crystal & symmetry & theory & R(450 nm) [%] & R(550 nm) [%] & R(633 nm) [%] & R(650 nm) [%] \\
\hline
intermetallic ScTiRu$_2$ & P4/mmm & DFT-r2SCAN & 52 & 54 & 55 & 55 \\
yttrium scandium arsenide (Y$_2$ScAs$_2$) & P4/mbm & DFT-r2SCAN & 39 & 38 & 41 & 41 \\